DFT-r2SCAN predicts that Pd₄AlSn (Pnma) has an electronic density of states N(EF) with SO coupling of 0.33 per eV per atom. DFT-r2SCAN gives Ni2CoSe2 (Ibam) a Co NQCC (absolute value) of 21.0 MHz, a maximum cobalt nuclear quadrupole resonance (NQR) frequency of 4.47 MHz, an EFG Vzz (Se) of 4.48 ×10²¹ V/m² and an EFG asymmetry (Se) of 0.32. DFT-r2SCAN gives Sc4HfZr3N8 (R-3m) an intensity reflection coefficient at 450 nm of 9 %, an intensity reflection coefficient at 550 nm of 66 %, an intensity reflection coefficient at 633 nm of 85 % and an intensity reflection coefficient at 650 nm of 87 %. DFT-r2SCAN predicts that Mg₄Ag₅Au (C2/m) has a volume of 17.7 A^3/atom. DFT-r2SCAN predicts that MoRhPt₄ (C2/m) has a net magnetization of 0.00 μB/atom. DFT-r2SCAN gives Pd₂Pt₅Sb (Pbam) an EFG Vzz (Pd) of -4.74 ×10²¹ V/m², an EFG asymmetry (Pd) of 0.18, a Pd NQCC (absolute value) of 75.6 MHz, a maximum palladium nuclear quadrupole resonance (NQR) frequency of 22.5 MHz, an EFG Vzz (Sb) of -5.38 ×10²¹ V/m² and an EFG asymmetry (Sb) of 0.66. DFT-r2SCAN predicts that La₈RuSn₂ (C2/m) has a Drude plasma energy ħΩ_p of 2.27 eV, a Fermi-surface rms average of vF of 2.42 ×10⁵ m/s, a figure of merit ρ0λ of 25.1 ×10⁻¹⁶ Ω m², a lowest Drude plasma frequency of 1.84 eV, a maximum plasma frequency of 2.67 eV and a ρλ along the most favorable axis of 19.2 ×10⁻¹⁶ Ω m². DFT-r2SCAN predicts that Hg₃Tl (Pm-3m) has an unscreened free-electron (Drude) plasma energy of 6.70 eV, a position of the lowest plasmon resonance of 9.39 eV, a solar absorptance of an opaque sample of 35 %, a light transmittance τv of a 10 nm layer of 29 % and a mean imaginary part of the interband dielectric function from 800 to 2500 nm of 13. r2SCAN+rVV10 predicts that C₉H₁₂N₆OS (P-1) has an energy above the hull (EAH) of 146 meV per atom, a cohesive energy of the solid of 4.72 eV/atom and a density ρ of 1.54 g/cm3. r2SCAN+rVV10 gives PdS2O5 (Cmcm) a shear modulus of 6.8 GPa, a modulus of elasticity of 18.4 GPa, a Poisson ratio of 0.35, a density ρ of 3.67 g/cm3, a bulk modulus (K) of 19.7 GPa and a universal elastic anisotropy index of 9.6. DFT-r2SCAN gives Ba₂SrWO₆ (C2/m) a pressure coefficient of the band gap dE_g/dP of 11.8 meV/GPa, a calculated band gap volume deformation potential of -1.33 eV, a calculated direct-gap volume deformation potential aV of -1.96 eV and a bulk modulus (K) of 113 GPa. r2SCAN+rVV10 gives Ca₃PBr₃ (P2₁/m) an energy offset between the first and second valence bands of 0.08 eV.